First-principles data

Q: What does r2SCAN+U give for Li2Cr2SnO6 (space group Cmce)?
A: The distance between the nearest chromium and oxygen atoms is 1.98 angstrom, the distance between the nearest lithium and oxygen atoms is 2.00 angstrom and the distance between the nearest tin and oxygen atoms is 2.03 angstrom.

Task: estimate the r2SCAN+rVV10 result for Fr2CdBr2Cl2 (space group I4/mmm).
Answer: distance between the nearest cadmium and chlorine atoms 2.67 angstrom, distance between the nearest cadmium and bromine atoms 2.73 angstrom and distance between the nearest francium and chlorine atoms 3.61 angstrom

Task: estimate the r2SCAN+rVV10 result for Pb(NH3)2F2 (space group C2/m).
Answer: distance between the nearest nitrogen and hydrogen atoms 1.02 angstrom, distance between the nearest hydrogen and fluorine atoms 1.90 angstrom and distance between the nearest lead and fluorine atoms 2.45 angstrom

Q: What does DFT-r2SCAN give for Ag3RuCl2F6 (space group C2/m)?
A: The distance between the nearest ruthenium and fluorine atoms is 1.88 angstrom and the distance between the nearest silver and chlorine atoms is 2.46 angstrom.

Task: estimate the DFT-r2SCAN result for GeTa3S6 (space group P63/mcm).
Answer: distance between the nearest tantalum and sulfur atoms 2.47 angstrom and distance between the nearest germanium and sulfur atoms 2.68 angstrom

Task: estimate the r2SCAN+U result for Cu2Cd(SeO3)2Cl2 (space group C2/c).
Answer: distance between the nearest selenium and oxygen atoms 1.68 angstrom, distance between the nearest copper and oxygen atoms 1.94 angstrom, distance between the nearest cadmium and oxygen atoms 2.36 angstrom and distance between the nearest cadmium and chlorine atoms 2.64 angstrom

Q: What does r2SCAN+rVV10 give for Rb2(N3)I (space group P4/mbm)?
A: The N–N nearest-neighbor distance is 1.18 angstrom, the distance between the nearest rubidium and nitrogen atoms is 3.07 angstrom and the distance between the nearest rubidium and iodine atoms is 3.74 angstrom.

Q: What does DFT-r2SCAN give for Hf2NiZn intermetallic (space group P4/mmm)?
A: The distance between the nearest hafnium and nickel atoms is 2.75 angstrom and the distance between the nearest hafnium and zinc atoms is 2.83 angstrom.

Q: What does DFT-r2SCAN give for Sr2Pd intermetallic (space group Pnma)?
A: The distance between the nearest strontium and palladium atoms is 3.11 angstrom.

Q: What does r2SCAN+U+rVV10 give for (NH4)2CrF5 (space group Pnma)?
A: The distance between the nearest nitrogen and hydrogen atoms is 1.02 angstrom, the distance between the nearest hydrogen and fluorine atoms is 1.73 angstrom and the distance between the nearest chromium and fluorine atoms is 1.89 angstrom.

Task: estimate the r2SCAN+rVV10 result for cesium yttrium indium sulfide (CsY2InS4) (space group P-6m2).
Answer: distance between the nearest yttrium and sulfur atoms 2.75 angstrom, distance between the nearest indium and sulfur atoms 3.20 angstrom and distance between the nearest cesium and sulfur atoms 3.44 angstrom

Q: What does DFT-r2SCAN give for rubidium actinium fluoride (RbAcF4) (space group P4/mmm)?
A: The distance between the nearest actinium and fluorine atoms is 2.53 angstrom and the distance between the nearest rubidium and fluorine atoms is 2.84 angstrom.

Q: What does DFT-r2SCAN give for Pd6Au5Te (space group Immm)?
A: The distance between the nearest palladium and tellurium atoms is 2.64 angstrom and the distance between the nearest palladium and gold atoms is 2.72 angstrom.

Q: What does r2SCAN+U give for lithium chromium oxide (Li3Cr4O8) (space group R-3m)?
A: The distance between the nearest chromium and oxygen atoms is 1.92 angstrom and the distance between the nearest lithium and oxygen atoms is 2.13 angstrom.

Task: estimate the DFT-r2SCAN result for YAu8Al4 intermetallic (space group I4/mmm).
Answer: distance between the nearest gold and aluminum atoms 2.68 angstrom and distance between the nearest yttrium and gold atoms 2.95 angstrom

Q: What does DFT-r2SCAN give for La4AuGeN (space group Cmcm)?
A: The distance between the nearest lanthanum and nitrogen atoms is 2.52 angstrom, the distance between the nearest lanthanum and gold atoms is 2.85 angstrom and the distance between the nearest lanthanum and germanium atoms is 3.05 angstrom.

Q: What does r2SCAN+rVV10 give for C13H14Cl2SiZr (space group P-1)?
A: The distance between the nearest carbon and hydrogen atoms is 1.08 angstrom, the C–C nearest-neighbor distance is 1.40 angstrom, the distance between the nearest silicon and carbon atoms is 1.86 angstrom and the distance between the nearest zirconium and chlorine atoms is 2.44 angstrom.

Task: estimate the DFT-r2SCAN result for Y4Mg3Co (space group P4/mmm).
Answer: distance between the nearest yttrium and cobalt atoms 2.97 angstrom and distance between the nearest yttrium and magnesium atoms 3.31 angstrom

Q: What does DFT-r2SCAN give for Ni3Sb2Se2 (space group C2/m)?
A: The distance between the nearest nickel and selenium atoms is 2.41 angstrom and the distance between the nearest nickel and antimony atoms is 2.58 angstrom.

Task: estimate the DFT-r2SCAN result for NdPdZn intermetallic (space group P-62m).
Answer: distance between the nearest palladium and zinc atoms 2.66 angstrom and distance between the nearest neodymium and palladium atoms 2.99 angstrom

Q: What does DFT-r2SCAN give for AgSb5O13 (space group Cmcm)?
A: The distance between the nearest antimony and oxygen atoms is 1.91 angstrom and the distance between the nearest silver and oxygen atoms is 2.59 angstrom.

Task: estimate the DFT-r2SCAN result for rhenium phosphide (Re2P) (space group Pnma).
Answer: distance between the nearest rhenium and phosphorus atoms 2.32 angstrom

Task: estimate the DFT-r2SCAN result for Sr2Cu4SnSb3 (space group P-4m2).
Answer: distance between the nearest copper and antimony atoms 2.57 angstrom, distance between the nearest copper and tin atoms 2.70 angstrom and distance between the nearest strontium and antimony atoms 3.41 angstrom

Q: What does r2SCAN+U give for TiGeMoO6 (space group P-31c)?
A: The distance between the nearest germanium and oxygen atoms is 1.89 angstrom, the distance between the nearest titanium and oxygen atoms is 1.96 angstrom and the distance between the nearest molybdenum and oxygen atoms is 2.06 angstrom.